Computed values

LaMn₂GeP (I4mm, tetragonal) | r²SCAN | calculated band-gap energy 0.00 eV
CsK₂Cu₃As₂ (R3̄m, rhombohedral) | r²SCAN+rVV10 | K quadrupolar coupling magnitude 1.82 MHz | highest zero-field quadrupole resonance frequency of the K nuclei 0.910 MHz | Vzz at the Cu nucleus -8.76 ×10²¹ V/m² | η of the EFG at Cu 0.04 | Cu quadrupolar coupling magnitude 46.6 MHz | highest zero-field quadrupole resonance frequency of the Cu nuclei 23.3 MHz
Sc₂ZrIr₃ (P4/mmm, tetragonal) | r²SCAN | g(EF) 0.39 per eV per atom
MgTi₂MnIr₂Al₂ (P4̄m2, tetragonal) | r²SCAN | Mn spin moment magnitude (with SOC) 3.73 μB